## monoclinic Nb2PdS4Se2 (space group C2/m, monoclinic)
rVV10 results
formation enthalpy: -0.86 eV atom⁻¹

## monoclinic VOBr2I (space group C2/m, monoclinic)
LDA results
remark: doubtful: it includes the strain energy of another functional's geometry
formation enthalpy: -1.59 eV atom⁻¹

## trigonal InAlSi2S6 (space group P312, trigonal)
PET-OMAD-S+D3(BJ) (machine-learned potential) results
formation enthalpy: -0.83 eV atom⁻¹

## monoclinic strontium scandium copper telluride (SrScCuTe3) (space group P2_1/m, monoclinic)
PBEsol results
formation enthalpy: -1.12 eV atom⁻¹

## rhombohedral La-Y-Zn-Ga compound La3YZn3Ga (space group R3m, rhombohedral)
PET-OMat-S (machine-learned potential) results
formation enthalpy: -0.39 eV atom⁻¹

## rhombohedral Ag-In compound Ag4In (space group R-3m, rhombohedral)
r²SCAN+SOC results
remark: doubtful: it includes the strain energy of another functional's geometry
formation enthalpy: 0.04 eV atom⁻¹

## cubic Mg-Au-In compound MgAuIn (space group F-43m, cubic)
r²SCAN+SOC results
formation enthalpy: -0.48 eV atom⁻¹

## tetragonal Ti-Mo-Ni compound Ti4MoNi (space group P4/mmm, tetragonal)
mBEEF results
remark: doubtful: it includes the strain energy of another functional's geometry
formation enthalpy: -0.14 eV atom⁻¹